Computed values

We ran r2SCAN meta-GGA on BeCu deposited on 4H-SiC(000-1) and found that its interface energy E_int is 2.02 J/m2.